Task: estimate the revTPSS result for Ge4SSeTe2 [Cmmm].
Answer: enthalpy of formation -0.1 eV per atom

Q: What does GGA-PBEsol give for BiTaO4 [I41/amd]?
A: The enthalpy of formation is -2.1 eV per atom.

Q: What does GFN1-xTB (tight binding) give for Pb4SSeTe2 [Imm2, no. 44]?
A: The energy difference ΔE with respect to the P4/mmm ordered configuration is -31.95 meV per atom.

Q: What does r2SCAN meta-GGA give for AuAl3O6 [P-1, no. 2] (2 GPa)?
A: The calculated E_g^dir is 2.108 eV.

Q: What does PET-OMat-S (machine-learned potential) give for GaAlCs2C4O12 [P-1, no. 2] (uniaxially strained by -2% along [100])?
A: The average volume per atom is 14 Å³ per atom.

Task: estimate the r2SCAN meta-GGA result for an ultrathin sheet of MoWS3Se (-1% in-plane uniaxial strain perpendicular to the shortest lattice vector) (remark: doubtful).
Answer: orientationally averaged effective hole mass (harmonic average) 0.489 m0

Q: What does r2SCAN meta-GGA give for BiPbRb [P6_3mc, no. 186] (remark: doubtful)?
A: The CBM effective mass is 0.22 m0.

Q: What does PET-OMat-S (machine-learned potential) give for scandium monoantimonide (ScSb) [P2_13, no. 198]?
A: The polycrystalline shear modulus in the Voigt-Reuss-Hill approximation is 41.39 GPa, the Young's modulus E in the Hill approximation is 103.0 GPa, the elastic stiffness constant C11 is 133.5 GPa, the elastic stiffness constant C12 is 33.92 GPa, the elastic stiffness constant C44 is 36.58 GPa and the Voigt-Reuss-Hill Poisson ratio ν_VRH is 0.244.

Task: estimate the GGA-PBEsol result for SnIn3Sc3Se8 [R-3m, no. 166].
Answer: elastic stiffness constant C33 46.04 GPa, elastic stiffness constant C44 25.89 GPa, Voigt-Reuss-Hill Poisson ratio ν_VRH 0.257, longitudinal wave velocity of the polycrystalline aggregate 3.622 km/s, v_t (polycrystal) 2.073 km/s and θ_D from elastic constants 232.9 K

Task: estimate the r2SCAN meta-GGA result for In2Mn [P4/mmm, no. 123].
Answer: total magnetic moment per atom 1.1 μ_B/atom

Q: What does GGA-PBEsol give for Y4O3 [I4/mmm]?
A: The D(E) averaged from about 0.2 eV below to about 0.2 eV above E_F is 0.622 states/eV per atom.

Q: What does HLE17 give for SbB3N4 [Cm, no. 8] (same cell size and shape as AlB3N4)?
A: The orientationally averaged effective hole mass (harmonic average) is 1.138 m0.